With SevenNet-l3i5 (machine-learned potential), we obtain for Zn4CdSeS3Te (space group C2, monoclinic) a maximum zone-centre vibrational frequency of the computational cell of 284.6 1/cm and an alloy formation enthalpy from the Imm2 parent compounds CdZn4Se4Te and CdZn4S4Te of 5.208 meV per atom.